{"compound": "monoclinic Pd1 Re1 Tb9 V3", "space_group": "Pm, #6", "method": "DFT (PBE)", "enthalpy of formation [eV per atom]": 0.00}